DFT results

HSE06 gives the (001) surface plane of monoclinic Ca4O3F2 [C2/m] (14.3 Å film) an avg. NN distance rNN of 2.299 Å, a height difference between the highest and lowest nuclei in the film of 12.53 Å and a shortest interatomic distance of 2.252 Å.
r²SCAN predicts that the (100) surface of RuO2 [P42/mnm] (4.5 Å film) has an avg. NN distance rNN of 1.892 Å, a height difference between the highest and lowest nuclei in the film of 3.947 Å and a shortest interatomic distance of 1.892 Å.
r²SCAN+D3(BJ) predicts that a 2D slab of monoclinic VMg2I6 [C2/m] (1 layer) has an avg. NN distance rNN of 2.886 Å, an out-of-plane distance between the outermost atoms of 3.362 Å, a lattice parameter a of 4.134 Å and a cell length b of 21.44 Å.
r²SCAN gives the (100) surface plane of tetragonal Al2Ta2Hf [P4/mbm] (10.7 Å film) an avg. NN distance rNN of 2.650 Å, a height difference between the highest and lowest nuclei in the film of 9.266 Å and a shortest interatomic distance of 2.536 Å.
r²SCAN gives the (001) surface plane of tetragonal NiPd4 [I4/mmm] (9.3 Å film) an avg. NN distance rNN of 2.639 Å, a height difference between the highest and lowest nuclei in the film of 7.289 Å and a shortest interatomic distance of 2.563 Å.
r²SCAN gives the (010) surface plane of monoclinic ZnAgNiLa2 [P21/m] (6.7 Å film) an avg. NN distance rNN of 2.637 Å, a height difference between the highest and lowest nuclei in the film of 4.444 Å and a shortest interatomic distance of 2.367 Å.
PBEsol predicts that a thin (11-20)-oriented layer of PdSrSb (about 9 Å thick (on the ordered crystal's own axes), with P for the outermost Sb) has an avg. NN distance rNN of 2.607 Å, an out-of-plane distance between the outermost atoms of 6.392 Å and a distance from a substituent to the closest unsubstituted atom of the slab of 2.293 Å.
PBEsol predicts that a thin (0001)-oriented layer of Au2PdMg4 (about 15 Å thick (on the ordered crystal's own axes), with Al for the outermost Mg) has an avg. NN distance rNN of 2.655 Å, an out-of-plane distance between the outermost atoms of 12.10 Å and a distance from a substituent to the closest unsubstituted atom of the slab of 2.508 Å.
r²SCAN predicts that the (010) surface plane of orthorhombic Cu5Pd6Ge [Cmmm] (12.6 Å film) has an avg. NN distance rNN of 2.545 Å, a height difference between the highest and lowest nuclei in the film of 10.84 Å and a shortest interatomic distance of 2.497 Å.
PBEsol predicts that the (100) surface plane of tetragonal Rh4Cr3Mo [I4/mmm] (7.5 Å film) (remark: not the ground state; doubtful) has an avg. NN distance rNN of 2.542 Å, a height difference between the highest and lowest nuclei in the film of 5.651 Å and a shortest interatomic distance of 2.506 Å.
HSE06 gives the (110) surface of SrScCuSeTe2 [Cmcm] (11.9 Å film) an avg. NN distance rNN of 2.636 Å, a height difference between the highest and lowest nuclei in the film of 11.34 Å and a shortest interatomic distance of 2.369 Å.
r²SCAN gives the (100) surface plane of monoclinic Ru5Nb3Ti2 [C2/m] (12.9 Å film) an avg. NN distance rNN of 2.586 Å, a height difference between the highest and lowest nuclei in the film of 11.47 Å and a shortest interatomic distance of 2.437 Å.